1. SrCaAu2P2 (Imm2): r²SCAN+SOC energy of mixing from SrAuP and CaAuP in the P63/mmc structure 10.25 meV/atom